## hexagonal GaLi2Zn in P6_3/mmc
r2SCAN+rVV10, from the optical spectrum results
Drude plasma frequency: 6.11 eV

## rhombohedral sodium antimony disulfide (NaSbS2) in R-3m
r2SCAN, of the electrons alone, at long wavelengths results
refraction index: 2.955
n_max − n_min: 0.957